Computed values

r2SCAN meta-GGA predicts that Au₂Ba₃Sn₄ (space group C2/m) has a minimum gold–tin bond distance d_min of 2.70 Å and a minimum barium–tin bond distance d_min of 3.66 Å.

r²SCAN+U predicts that Ba₂F₆V (space group P2₁/c) has a bulk/shear modulus ratio of 2.23, a speed of sound (longitudinal) of 3.65 km s⁻¹, a transverse sound velocity of 1.94 km s⁻¹, a mean acoustic wave velocity of 2.16 km s⁻¹, a Debye temperature (ΘD) of 250 K and a minimum lattice contribution to the thermal conductivity of 0.63 W m-1 K-1.